Calculated properties

crystal  case  theory  Hirshfeld charge on the Te atom [e]  Hirshfeld charge on the amido ligand [e]  Hirshfeld charge on the tert-butoxo ligand [e]  Hirshfeld spin population on the Te atom  Hirshfeld spin population on the amido ligand  Hirshfeld spin population on the tert-butoxo ligand
gaseous Te(NH2)(OtBu)⁺  doublet, cation of: amido(tert-butoxo)tellurium  ωB97X-D3(BJ)  0.75  0.12  0.12  0.66  0.21  0.13